Computed values

According to DFT (PBE), a nanosheet of SnScSbTe4 (remark: doubtful) has an ionization energy of 4.22 eV.